Calculations on the (113) surface of AcHg6 in P4/mmm with r²SCAN yield a surface energy σ of 0.50 J m-2.